First-principles data

- TiSnPt2Se8 (P-1, #2), Sb_Pt center, substituted fraction x = 1/4: HSE06 density of electronic states g(E) within roughly 0.4 eV on either side of the Fermi level 0.179 states/eV per atom